Calculated properties

r2SCAN run on Sc2Cr3O12 (scandium chromate) (P213, no. 198) finished: electronic permittivity = 3.46, lowest optical vibration = 51 cm⁻¹, highest vibration at Γ, with the longitudinal shift = 1055 cm⁻¹, largest principal Born charge of Sc = 6.94 e, largest principal refractive index = 1.86
r2SCAN run on double perovskite La2MgSnO6 finished: electronic permittivity = 4.23, lowest optical vibration at Γ = 86 cm⁻¹, highest vibration at Γ, with the longitudinal shift = 655 cm⁻¹, mean frequency of the polar vibrations = 180 cm⁻¹
r2SCAN run on Sr7W4O19 (C2) finished: electronic permittivity = 4.24, lowest optical vibration at Γ = 52 cm⁻¹, highest vibration at Γ, with the longitudinal shift = 885 cm⁻¹, mean frequency of the polar vibrations = 98 cm⁻¹
r2SCAN run on Li5NBr2 (Immm, no. 71) finished: electronic permittivity = 3.45, lowest optical vibration = 82 cm⁻¹, highest vibration at Γ, with the longitudinal shift = 685 cm⁻¹, polar coupling factor 1/ε∞ − 1/ε0 = 0.160
r2SCAN run on NdTiTaO6 (Pmc21, no. 26) finished: electronic permittivity = 5.19, lowest optical vibration at Γ = -186 cm⁻¹, highest vibration at Γ, with the longitudinal shift = 885 cm⁻¹
r2SCAN run on NaMgAlF6 (R3, no. 146) finished: electronic permittivity = 1.86, lowest optical vibration = 13 cm⁻¹, highest vibration at Γ, with the longitudinal shift = 724 cm⁻¹
r2SCAN run on Cs3AuO (cesium auride oxide) (P63/mmc, no. 194) finished: electronic permittivity = 4.24, lowest optical vibration at Γ = 19 cm⁻¹, highest vibration at Γ, with the longitudinal shift = 324 cm⁻¹, mean frequency of the polar vibrations = 32 cm⁻¹
r2SCAN run on BaGeP2S6 (P21, no. 4) finished: electronic permittivity = 5.41
r2SCAN run on ordered Ge0.875Si0.125AsSe (Fdd2, no. 43) finished: electronic permittivity = 8.60
r2SCAN run on tetragonal cesium azide finished: electronic permittivity = 2.54, lowest optical vibration at Γ = 46 cm⁻¹, highest vibration at Γ, with the longitudinal shift = 2143 cm⁻¹
r2SCAN run on BiPaO4 (Pmmn) finished: electronic permittivity = 6.25, lowest optical vibration at Γ = 52 cm⁻¹, highest vibration at Γ, with the longitudinal shift = 627 cm⁻¹
r2SCAN run on BaCu2Te2 (Pnma, no. 62) finished: electronic permittivity = 10.33, lowest optical vibration at Γ = 19 cm⁻¹, highest vibration at Γ, with the longitudinal shift = 167 cm⁻¹
r2SCAN run on ordered CuBr0.5Cl0.5 (R-3m, no. 166) finished: electronic permittivity = 6.44, lowest optical vibration at Γ = -76 cm⁻¹, highest vibration at Γ, with the longitudinal shift = 192 cm⁻¹
r2SCAN run on RbBi2Br7 (P-1, no. 2) finished: electronic permittivity = 4.32
r2SCAN run on CsNbWO6 (Ima2, no. 46) finished: electronic permittivity = 4.70, lowest optical vibration at Γ = 25 cm⁻¹, highest vibration at Γ, with the longitudinal shift = 965 cm⁻¹, mean frequency of the polar vibrations = 30 cm⁻¹
r2SCAN run on YScCl3 (C2/m) finished: electronic permittivity = 6.59